We ran rVV10 on a sheet of ZrOTe (P4/nmm) (1 layer) and found that its cleavage energy is 0.4 J/m².
We ran TASK on a film with its surfaces parallel to the (100) planes of Sn<sub>6</sub>Au<sub>2</sub>Pd (about 10 Å thick (on the ordered crystal's own axes), with Pb for the outermost Sn) and found that its work function is 3.9 eV.
When Y2Pd2Ga (P4/mbm) is calculated with PBEsol, the bulk modulus is 96 GPa.
We ran r2SCAN+D3(BJ) on MgBaAsH (P3m1) (remark: doubtful) and found that its mean electron mass is 0.30 electron masses.